First-principles data

Mn3Fe4HgO12 (C2/m) by r2SCAN -> calculated gap between filled and empty bands at the mesh's k-points, which can be wider than the band gap (0 if under 0.1 eV) 0.00 eV
KNi3F10 (No. 121) by PBE+U -> calculated gap between filled and empty bands at the mesh's k-points, which can be wider than the band gap (0 if under 0.1 eV) 1.22 eV
Tb3VB5C2 (Cmcm) by PBE (remark: 4f levels left out) -> calculated gap between filled and empty bands at the mesh's k-points, which can be wider than the band gap (0 if under 0.1 eV) 0.00 eV
NdCo3Ga2 (No. 191) by PBE (remark: 4f levels left out) -> calculated gap between filled and empty bands at the mesh's k-points, which can be wider than the band gap (0 if under 0.1 eV) 0.00 eV